Calculated properties

Task: estimate the ωB97X-D3(BJ) result for the transition state of the gas-phase abstraction Pt(acac)2 + CH3 → Pt(CH3C(O)CHC(CH2)O)(acac) + CH4 (doublet path; acac: acetylacetonate).
Answer: absolute value of the imaginary frequency 1650 cm^-1, net Hirshfeld charge on the first reactant moiety -0.03 e and fragment spin population of reactant 1 0.46

Q: What does ωB97M-V/SMD//B3LYP-D4 give for the fourth transition state in the aqueous oxidation of the Zn-Te bond of Zn(OH)(H2O)2-TeH (a cluster model of ZnTe) by Br2 (3 further explicit waters, etchant at 1 mol/L, multistep oxidation; at this point: Zn-Br forms and Zn-Te breaks) (remark: the vibrations don't confirm a saddle)?
A: The bond order (Wiberg) of the Zn–Te linkage to the departing fragment is 0.14, the intrinsic atomic orbital partial charge on the central zinc atom is 1.50 e, the net atomic charge of the leaving Te from IAO population analysis is 0.33 e and the Zn-Br Wiberg bond order (forming bond) is 0.11.

Q: What does r²SCAN on r²SCAN+rVV10 geometries give for reacted Ta(NMe2)5 (split into C8H23N4Ta (on N and Si), H (on N) and C2H6N (on Si)) on bare β-Si3N4(0001) (coverage 0.67 per nm²) (remark: the surface is metastable, as it has a lower form; other products may be lower)?
A: The adsorbate-induced vacuum level shift relative to the adsorbate-free surface is -1.85 eV.

Q: What does r2SCAN give for an O atom (bonded to 2 In and 1 Ga; 3.31 Å from the defect) at an O vacancy (charge 0; the missing O was bonded to 1 In and 2 Ga; nearest metals Ga at 1.4 Å, In at 1.9 Å, Ga at 2.2 Å, In at 3.6 Å and Ga at 3.7 Å) in amorphous ternary oxide containing indium and gallium in a mole ratio of 1 to 1 (remark: such values missed their lab check; a learned potential made the glass)?
A: The ¹⁷O C_Q is 5.20 MHz and the asymmetry parameter η of the electric field gradient tensor is 0.06.

Q: What does ωB97M-V/SMD//B3LYP-D4 give for the Ga(OH)2(H2O)-PH2 + H2O2 reaction in water (Ga–P bond oxidation, cluster model of GaP) (reactants plus 3 explicit H2O, etchant conc. 1 M, multistep oxidative route) (remark: this method missed its lab check; probably too high, as this functional overestimates saddles with a long O-O bond; includes the metal's uptake of water; the metal may hold too few waters)?
A: The electronic energy of the third transition state relative to the separated reactants (P-O forms, Ga-P breaks, O-O breaks and H transfer) is 43.9 kJ/mol.

Q: What does PBEsol ΔSCF on r²SCAN+rVV10 geometries give for a C atom (in C8H22N2Si; bonded to 3 H and C; C-C 1.53 Å) of reacted SiH2(NHtBu)2 (turned into C8H23N2Si (with H from the slab, on Ru)) on Ru(0001) with one fcc-bound H atom per top-layer Ru atom (θ = 0.63 nm⁻²) (remark: its lab check passed, but had no case like this; other products may be lower; the hole is probably overscreened in this small cell)?
A: The C 1s BE (vs. EF, one-point calibration to experiment) is 284.68 eV.

Q: What does r²SCAN+rVV10 give for a free-standing Hf0.5Zr0.5O2 slab (parent phase: antipolar orthorhombic Pbca, orientation: (001), cation layers: 6) (indexed with a 10.0 × 5.2 × 5.1 Å unit cell, Hf and Zr alternating plane by plane, unpassivated faces, 2 La at Hf sites plus 1 vacant O site per 53 Å² cell, dopants in the outermost cation layer) (remark: not checked against measurements)?
A: The mean change on doping in the bond vectors of cation layer 1, counted from the face near the dopants is 0.78 Å, the mean change on doping in the bond vectors of cation layer 2, counted from the face near the dopants is 0.28 Å, the mean change on doping in the bond vectors of cation layer 3, counted from the face near the dopants is 0.08 Å, the mean change on doping in the bond vectors of cation layer 4, counted from the face near the dopants is 0.04 Å, the mean change on doping in the bond vectors of cation layer 5, counted from the face near the dopants is 0.02 Å and the mean change on doping in the bond vectors of cation layer 6, counted from the face near the dopants is 0.01 Å.

Task: estimate the r²SCAN+rVV10//rev-vdW-DF2 result for the reaction 5 Ta(N(CH3)2)5(g) + 6 NH3(g) → Ta5N6(s) + 25 HCN(g) + 43/2 H2(g) + 25 CH4(g) (remark: this method missed its lab check, putting depositions too far uphill).
Answer: reaction energy without zero-point or thermal corrections 32.30 eV, Gibbs reaction energy at 200 °C, all gases at 1 bar each -16.98 eV, Gibbs reaction energy at 300 °C, all gases at 1 bar each -25.52 eV and Gibbs reaction energy at 400 °C, all gases at 1 bar each -34.06 eV